missing O atom near the interface of noncrystalline Al₂O₃ with the β-Ga₂O₃(2̄01) surface, at a depth of 4.4 Å in amorphous Al₂O₃ from interface 2, 3-fold coordinated by Al by HISS (remark: one site in one model; a nearby site is lower; a lower state of another sort isn't counted; a lower structure may be missing; the same calculation in HSE06 missed its lab check) → (+2/+1) charge transition level above the VBM of β-Ga₂O₃ 4.83 eV